Simulation summary

When HgCdZnS3 (Cc, #9) is calculated with r2SCAN, the directionally averaged hole effective mass (harmonic mean) is 0.337 m_e, the G_VRH is 20.95 GPa, the Young's modulus (Voigt–Reuss–Hill average) is 56.76 GPa, the formation energy referenced to the Cmc21 phases of Cd2HgS3 and Zn2HgS3 is 1.452 meV/atom, the Poisson's ratio (Hill) is 0.355 and the longitudinal sound speed in the polycrystalline material is 4.075 km s⁻¹.